r2SCAN on HSE06 geometries gives the Na_Mg–V_Mg complex in periclase (MgO) (charge -1, spin 1, about C2v symmetry, nucleus: Mg with 6 O at 2.02 to 2.17 Å, 2.17 Å from the atom with the most spin, mean of 2 alike) (remark: the isotropic part lacks core polarization) an isotropic part of the ²⁵Mg hyperfine tensor of 2.10 MHz and a ²⁵Mg axial hyperfine parameter b (A∥ = a + 2b) of -0.40 MHz.